Simulation summary

DFT-r2SCAN gives the (100) surface plane of ScZr4N in C2/c, No. 15 an E_vac − EF of 3.48 eV.
r2SCAN+rVV10 predicts that the (210) surface plane of Au2TlBi4 in P42/mnm, No. 136 has a specific surface energy of 0.48 J m-2.
HSE06+D3 predicts that Li2Pb2S3 in R-3m, No. 166 has a cell volume per atom of 20.9 A^3/atom.
DFT-r2SCAN gives LaMo6Se4S4 in P1, No. 1 a total magnetic moment per atom of 0.00 Bohr magnetons per atom.